1. defect complex of a threefold-coordinated vacancy and an adjacent titanium impurity in HfO2 at Δμ(O) = −1.7 eV: VASP (HSE06 single points, Freysoldt) (remark: Fermi level 2 eV below the conduction edge) formation energy 4.21 eV